Simulation summary

ordered Ge0.5Si4.5C2 (Cm, No. 8), (100) biaxial strain, ε = +1.5% by DFT-r2SCAN → volume per atom 15 A^3/atom
Ag2Na3Cl5 (C2/m, No. 12) by DFT-r2SCAN → calculated direct gap Eg,dir 3.237 eV
InGa2AlO6 (Cm), +0.8% biaxial strain in the (001) plane by DFT-PBE → calculated direct gap Eg,dir 1.641 eV
TiSiN2O (Cc), -1.2% biaxial strain in the (010) plane by DFT-r2SCAN → a-axis lattice constant 9.431 angstrom, length of lattice vector b 5.875 angstrom, unit-cell parameter c 5.023 angstrom, calculated density 2.863 g/cm3, mean distance to the closest neighbouring atom 1.702 angstrom, distance from titanium to the closest atom in its first coordination shell 1.811 angstrom